{"formula": "Hf3C2O", "sg": "C2/m", "xc": "DFT (r2SCAN)", "shear modulus of elasticity [GPa]": 161, "elastic modulus [GPa]": 391}
{"formula": "Cu2S3", "sg": "Fdd2", "xc": "r2SCAN+rVV10", "shear modulus of elasticity [GPa]": 21, "elastic modulus [GPa]": 54}
{"formula": "HP-Bi2O3", "xc": "r2SCAN+rVV10", "shear modulus of elasticity [GPa]": 38, "elastic modulus [GPa]": 91, "experiment": "Bi2O3 (β (tetragonal)): Young's modulus = 90 GPa (490 nm film on fused quartz, (021) oriented, nanoindentation)"}
{"formula": "MnNi5", "sg": "P4/mmm", "xc": "DFT (r2SCAN)", "shear modulus of elasticity [GPa]": 100, "elastic modulus [GPa]": 256}
{"formula": "YMgCo2Ni2", "sg": "Imm2", "xc": "DFT (r2SCAN)", "shear modulus of elasticity [GPa]": 49, "elastic modulus [GPa]": 129}
{"formula": "ScTe3", "sg": "P2_1/m", "xc": "r2SCAN+rVV10", "shear modulus of elasticity [GPa]": 15, "elastic modulus [GPa]": 39}
{"formula": "VCrAs2", "sg": "Pmc2_1", "xc": "DFT (r2SCAN)", "shear modulus of elasticity [GPa]": 77, "elastic modulus [GPa]": 181}
{"formula": "Ta2ZnGa2Al3", "sg": "P-4m2", "xc": "DFT (r2SCAN)", "shear modulus of elasticity [GPa]": 104, "elastic modulus [GPa]": 251}
{"formula": "TiSn9O20", "sg": "C2/m", "xc": "DFT (r2SCAN)", "shear modulus of elasticity [GPa]": 100, "elastic modulus [GPa]": 259}
{"formula": "Co5Ga", "sg": "C2/m", "xc": "DFT (r2SCAN)", "shear modulus of elasticity [GPa]": 77, "elastic modulus [GPa]": 202}
{"formula": "trirutile ZnTa2O6", "xc": "DFT (r2SCAN)", "shear modulus of elasticity [GPa]": 91, "elastic modulus [GPa]": 237}
{"formula": "CoZn2", "sg": "I41/amd", "xc": "DFT (r2SCAN)", "shear modulus of elasticity [GPa]": 52, "elastic modulus [GPa]": 136}
{"formula": "Ca2Co(SO3)3", "sg": "P-1", "xc": "r2SCAN+U", "shear modulus of elasticity [GPa]": 25, "elastic modulus [GPa]": 65}
{"formula": "TbTi2Ga4", "sg": "I4/mmm", "xc": "DFT-PBEsol", "shear modulus of elasticity [GPa]": 63, "elastic modulus [GPa]": 158}
{"formula": "Ni3CuBe2", "sg": "P4/mmm", "xc": "r2SCAN+rVV10", "shear modulus of elasticity [GPa]": 99, "elastic modulus [GPa]": 255}
{"formula": "DyAlO3", "sg": "Pnma", "xc": "r2SCAN+rVV10", "shear modulus of elasticity [GPa]": 129, "elastic modulus [GPa]": 323}
{"formula": "Ba2CuSi2O7", "sg": "P-42_1m", "xc": "r2SCAN+U", "shear modulus of elasticity [GPa]": 43, "elastic modulus [GPa]": 112}
{"formula": "Zr4NbC5", "sg": "I4/mmm", "xc": "DFT (r2SCAN)", "shear modulus of elasticity [GPa]": 185, "elastic modulus [GPa]": 444}
{"formula": "G-phase V6Ni16Si7", "xc": "DFT (r2SCAN)", "shear modulus of elasticity [GPa]": 107, "elastic modulus [GPa]": 272}
{"formula": "Cd3Al2Ge3O12", "sg": "Ia-3d", "xc": "DFT (r2SCAN)", "shear modulus of elasticity [GPa]": 81, "elastic modulus [GPa]": 209}
{"formula": "PtAg2", "sg": "P-3m1", "xc": "DFT (r2SCAN)", "shear modulus of elasticity [GPa]": 49, "elastic modulus [GPa]": 134}
{"formula": "YAsP4", "sg": "P2_1/m", "xc": "DFT (r2SCAN)", "shear modulus of elasticity [GPa]": 44, "elastic modulus [GPa]": 110}
{"formula": "CdGeN2", "sg": "Pna21", "xc": "r2SCAN+rVV10", "shear modulus of elasticity [GPa]": 75, "elastic modulus [GPa]": 195}
{"formula": "Ge(SeO4)2", "sg": "C2/c", "xc": "r2SCAN+rVV10", "shear modulus of elasticity [GPa]": 15, "elastic modulus [GPa]": 37}
{"formula": "Rb2SnAs2", "sg": "Ibam", "xc": "r2SCAN+rVV10", "shear modulus of elasticity [GPa]": 7, "elastic modulus [GPa]": 19}
{"formula": "Zn3BeSe4", "sg": "R3m", "xc": "DFT (r2SCAN)", "shear modulus of elasticity [GPa]": 33, "elastic modulus [GPa]": 86}
{"formula": "K2GeF6", "sg": "P-3m1", "xc": "DFT (r2SCAN)", "shear modulus of elasticity [GPa]": 17, "elastic modulus [GPa]": 43}
{"formula": "PdIr2F9", "sg": "P-1", "xc": "DFT (r2SCAN)", "shear modulus of elasticity [GPa]": 25, "elastic modulus [GPa]": 64}
{"formula": "Na5Co3F12", "sg": "P-62m", "xc": "r2SCAN+U", "shear modulus of elasticity [GPa]": 31, "elastic modulus [GPa]": 79}
{"formula": "LiCaNi2Ge2", "sg": "Pmn2_1", "xc": "DFT (r2SCAN)", "shear modulus of elasticity [GPa]": 40, "elastic modulus [GPa]": 104}
{"formula": "Ag3TaS4", "sg": "P-43m", "xc": "DFT (r2SCAN)", "shear modulus of elasticity [GPa]": 11, "elastic modulus [GPa]": 28}
{"formula": "Mg3GeO5", "sg": "P6_3mc", "xc": "DFT (r2SCAN)", "shear modulus of elasticity [GPa]": 50, "elastic modulus [GPa]": 133}